Calculated properties

formula  case  functional  remark  segregation energy at the most stable site, relative to a substitutional site in bulk W (negative = favorable segregation) [eV]
bcc W Σ3 (111)[1-10] symmetric tilt grain boundary containing F solute  0.70 nm² per solute atom  r²SCAN  this method missed its lab check  -3.06